First-principles data

At the r²SCAN level, orthorhombic AgCuHgGeSe4 (#40) shows a V/N of 25.1 A^3/atom.